First-principles data

Si, Se–Zn complex (Se_Si–Zn_Si), q = +1, S = 1/2, approximate Cs symmetry
functional: DD-PBE0 on HSE06 geometries
remark: probably depends on the cell's size
net spin on all the Se atoms: 0.01 electrons
net spin on all the Si atoms: 0.90 electrons
net spin on all the Zn atoms: 0.09 electrons